{"compound": "NaTl2GaI4", "space_group": "P2/m, no. 10", "method": "DFT-HSE06", "calculated energy band gap [eV]": 2.19}
{"compound": "ZnGa2Sn2", "space_group": "P4/mbm, no. 127", "method": "DFT-HSE06", "calculated energy band gap [eV]": 0.00}
{"compound": "Mg2CrN3", "space_group": "Cmc21, no. 36", "method": "DFT-HSE06", "calculated energy band gap [eV]": 1.72}
{"compound": "ZrNiPdGa", "space_group": "F-43m, no. 216", "method": "DFT-r2SCAN", "calculated energy band gap [eV]": 0.00}
{"compound": "GeSiSe3", "space_group": "C2/m, no. 12", "method": "GW (G0W0@r2SCAN)", "calculated energy band gap [eV]": 1.92}
{"compound": "LaScGa2Al2", "space_group": "P-3m1, no. 164", "method": "DFT-r2SCAN", "calculated energy band gap [eV]": 0.00}
{"compound": "K5NaI6", "space_group": "C2/m, no. 12", "method": "r2SCAN+rVV10", "calculated energy band gap [eV]": 4.49}
{"compound": "NaCdAs", "space_group": "Pnma, no. 62", "method": "DFT-HSE06", "calculated energy band gap [eV]": 0.23}
{"compound": "SrZnOTe", "space_group": "Cmc21, no. 36", "method": "DFT-r2SCAN", "calculated energy band gap [eV]": 2.42}
{"compound": "YPt4In6", "space_group": "I-42m, no. 121", "method": "DFT-r2SCAN", "calculated energy band gap [eV]": 0.00}
{"compound": "C4H12Si", "space_group": "Pnma, no. 62", "method": "DFT-HSE06", "calculated energy band gap [eV]": 7.21}
{"compound": "HfTiNi4Al2", "space_group": "P4/mmm, no. 123", "method": "DFT-r2SCAN", "calculated energy band gap [eV]": 0.00}
{"compound": "Ba2CeCu2Te5", "space_group": "C2/m", "method": "DFT-HSE06", "calculated energy band gap [eV]": 0.00}
{"compound": "Pr5As2O10Cl", "space_group": "C2/m, no. 12", "method": "DFT-HSE06", "remark": "4f levels left out", "calculated energy band gap [eV]": 4.43}
{"compound": "CuMnS2", "space_group": "R3m, no. 160", "method": "DFT-HSE06", "calculated energy band gap [eV]": 0.00}
{"compound": "RbAuSe2", "space_group": "Cmcm, no. 63", "method": "DFT-HSE06", "calculated energy band gap [eV]": 1.60}